Within r²SCAN+rVV10, a surface O atom (bonded to 3 Zr, and to Mo of the adsorbate; 0.7 Å below the adsorbate-free surface's top heavy atom) beside intact adsorbed MoOCl4 on hydroxylated (-111) surface of monoclinic ZrO2 with 4.5 bridging OH groups per nm² (coverage 0.75 per nm²) (remark: a bond of the surface opens) is found to have a shortest bond length O-Zr of 2.30 Å, a longest bond length O-Zr of 2.43 Å and a bond length O-Mo (to the adsorbate) of 2.07 Å.